Calculations on LiVF4 (Cmmm) with DFT (PBEsol) yield a near-Fermi-level density of states (DOS, window half-width ≈ 0.4 eV) of 0.500 states/eV per atom, a spin polarization ratio near the Fermi energy of 100 % and a largest local spin magnetic moment μ_spin of 1.475 μB.

Calculations on V5Mo3 (P4/mmm) with r²SCAN+rVV10 yield a volume per atom of 13.9 Å³ per atom.

With HISS, we obtain for the (11-20) HfZrCS surface (R3m) (film 5.0 angstroms in thickness) (remark: doubtful: it includes the strain energy of another functional's geometry) a specific surface energy of 2.51 J m⁻².

Calculations on Fe5Ir4 (I4/mmm) with DFT (PBEsol) yield a near-Fermi-level density of states (DOS, window half-width ≈ 0.2 eV) of 1.361 states/eV per atom, a spin polarization ratio near the Fermi energy of 4.61 % and a largest local spin magnetic moment μ_spin of 1.946 μB.

Calculations on the (010) MgHf5N6 surface (C2/m) (film 4.7 angstroms in thickness) with BEEF-vdW yield a vacuum work function of 3.85 eV.

With r²SCAN+D4, we obtain for the neutral beryllium self-interstitial (Be_i) in SrBeSbH (P3m1) (supercell of 72 atoms) (remark: doubtful: the moment doesn't fit the electron count, so bands are partly filled on this k-mesh) a total spin magnetic moment of the cell of 0.998 μB and a largest local spin magnetic moment μ_spin of 0.198 μB.

With MS-PBEl, we obtain for Ba4Te3Se (Im-3m) a volume per atom of 37.3 Å³ per atom.

Calculations on a sheet of Pt2SSe2Te (P2_1) (number of layers: 2) with r²SCAN+rVV10 yield an electron effective mass m* of 0.65 m_0.

Calculations on a neutral vacancy on the ruthenium sublattice (VRu) in RuRh2Pt6 (C2/m) (vs. pure elements, 36 atoms/cell) with hybrid DFT (HSE06) (remark: doubtful: it includes the strain energy of another functional's geometry) yield an energy of formation of 0.67 eV.

With EAM (force field), we obtain for Fe5PtPd4 (P4/mmm) an elastic modulus C44 of 86.40 GPa, an isotropic Poisson ratio (VRH) of 0.360, an isotropic aggregate V_P of 4.758 km/s, a transverse acoustic velocity v_T in polycrystalline form of 2.228 km/s and a θ_D^el of 315.6 K.

Calculations on a sulfur dopant on an oxygen site (SO) (next to 4 Lu) in Lu2Ir2O7 pyrochlore (on 1 of 28 sublattice sites) with MACE-MPA-0 (machine-learned potential) yield a substitution energy E_sub of 5.43 eV.

Calculations on the (100) Ag2Zn2Sn surface (P4/mbm) (film 11.8 angstroms in thickness) with DFT (r2SCAN) yield a vacuum work function of 4.28 eV.

With PET-MAD-S 1.6 (machine-learned potential), we obtain for AgCuAl2Se4 (Amm2) a volume per atom of 23.1 Å³ per atom.

With r²SCAN+rVV10, we obtain for the (001) Cu2HfS2Se surface (C2/m) (film 19.9 angstroms in thickness) an ionization potential (IP) of 4.67 eV.

Calculations on a (001) film of Nb3WMo2 (thickness ≈ 14 Å, indexed as {110} in the underlying cubic cell, Si substituted for the outermost Mo) with DFT (PBEsol) yield an average distance from each atom to its closest neighbor of 2.716 Å, a vertical height h between the lowest and highest atoms of 11.15 Å and a substituent–host NN distance in the slab of 2.725 Å.

Calculations on the (110) surface of Co4Pt5Zn (P4/mmm) (5.7 Å film) with MACE-MPA-0 (machine-learned potential) yield a specific surface energy of 1.93 J m⁻².

Calculations on a nitrogen dopant on an oxygen site (NO) (site 2 of 6) in TaNbO5 (C2) (x_N = 5%) with DFT (r2SCAN) (remark: doubtful) yield a largest local spin magnetic moment μ_spin of 0.551 μB.

Calculations on AuGaS2 (Cc) with EV93 yield a harmonic average of the effective mass of holes over crystal directions of 0.502 m_0.

With vdW-DF-C09, we obtain for the (101) Hf5SnSb2 surface (I4/mcm) (film 5.0 angstroms in thickness) a near-Fermi-level density of states (DOS, window half-width ≈ 0.2 eV) of 0.982 states/eV per atom.

Calculations on a gallium dopant on a tin site (GaSn) in Cd2SnSiO6 (R3) (on 1 of 4 sublattice sites) with DFT (r2SCAN) yield a unit-cell edge length a of 5.184 Å, a c-axis length of 14.77 Å, an average distance from the impurity site to the 6 nearest atoms of 1.997 Å and a relative variation of the volume per atom of -1.340 %.

Calculations on a neutral Y vacancy (site 1 of 2) in LaY3As4 (Cmmm) (48-atom cell, from the pure elements) with DFT-LDA (remark: doubtful: it includes the strain energy of another functional's geometry) yield an energy of formation of 6.79 eV.

Calculations on a neutral vacancy on the platinum sublattice (VPt) in PtAu2 (I4/mmm) (supercell of 27 atoms) with r²SCAN+SOC yield a near-Fermi-level density of states (DOS, window half-width ≈ 0.4 eV) of 0.497 states/eV per atom.

Calculations on ZrW2MoN2 (P4mm) with DFT (PBEsol) yield a near-Fermi-level density of states (DOS, window half-width ≈ 0.4 eV) of 0.624 states/eV per atom, a modulus of rigidity (Hill average) of 91.77 GPa, a polycrystalline Young's modulus (Hill) of 247.0 GPa, an elastic modulus C11 of 424.9 GPa, an elastic modulus C12 of 270.9 GPa and an elastic modulus C13 of 207.8 GPa.

With vdW-DF2, we obtain for a platinum dopant on a silicon site (PtSi) in SiC2N4 (Pn-3m) (on 1 of 8 sublattice sites) a total spin magnetic moment of the cell of 4 μB and a largest local spin magnetic moment μ_spin of 1.670 μB.

With PET-MAD-S 1.6 (machine-learned potential), we obtain for Pd8SnAs2 (P-1) a modulus of rigidity (Hill average) of 36.32 GPa, a polycrystalline Young's modulus (Hill) of 100.4 GPa, an isotropic Poisson ratio (VRH) of 0.382, an isotropic aggregate V_P of 4.233 km/s, a transverse acoustic velocity v_T in polycrystalline form of 1.847 km/s and a θ_D^el of 247.1 K.

With WC, we obtain for TaWN (P4/nmm) a near-Fermi-level density of states (DOS, window half-width ≈ 0.4 eV) of 0.262 states/eV per atom.

With DFT (r2SCAN), we obtain for Al substituting for Ta in TaSi2 (P3112) (1 in 9) (remark: doubtful: the average over energy may be far from the value at the Fermi level itself, and can even change the other way) a near-Fermi-level density of states (DOS, window half-width ≈ 0.4 eV) of 0.266 states/eV per atom.

With hybrid DFT (HSE06), we obtain for the (111) vacancy-ordered double perovskite Cs2HfBr6 surface (Fm-3m) (film 12.4 angstroms in thickness) an electron affinity (EA) of 2.47 eV.

With SevenNet-0 (machine-learned potential), we obtain for Sc4RhAu2Ag (R-3m) (remark: without LO-TO splitting) a highest phonon wavenumber at q = 0 (without LO–TO splitting) of 180 1/cm.

Calculations on a bromine dopant on a tellurium site (BrTe) in Hf2Te3 (R-3) (on 1 of 18 sublattice sites) with DFT (PBEsol) yield a substitution energy E_sub of 0.07 eV.

Calculations on neutral tin on the lead site (SnPb) (next to 6 S) in Pb4SnS4Se (C2/m) (vs. pure elements, 30 atoms/cell) with hybrid DFT (HSE06) (remark: doubtful: it includes the strain energy of another functional's geometry) yield an energy of formation of 0.43 eV.

Calculations on the (001) surface of Mg5ZnGa6 (Immm) (12.7 Å film) with DFT (PBEsol) yield a calculated bandgap of 0.00 eV.